Calculated properties

Q: What does revTPSS give for B12 La1 Pb1 (space group P4/mmm) (remark: doubtful: it includes the strain energy of another functional's geometry)?
A: The E$_f$ is -0.22 eV atom⁻¹.